Task: estimate the r²SCAN+rVV10 result for a neutral Zr-on-Sn antisite in A15 Zr3Sn (32-site supercell).
Answer: N(E) within ~0.4 eV of E_F 1.100 states/eV per atom

Q: What does MS2 give for Sn incorporated on the Ti sublattice in HfTi2N3 [P-3m1, no. 164] (1 out of 8)?
A: The N(E) within ~0.4 eV of E_F is 0.390 states/eV per atom.